DFT results

Within r2SCAN+rVV10, the IrSi(101)/YF3(010) interface is found to have a shortest distance across of 2.47 Å and an interface dipole of 0.743 eV.